Compound & Space group & Method & Remark & Frequency of the strongest Raman line in HSE06 [cm⁻¹] \\
\hline
CaLaCrO4F3 & Cc & HSE06 & with a line 89% as strong at 994 cm⁻¹ & 898 \\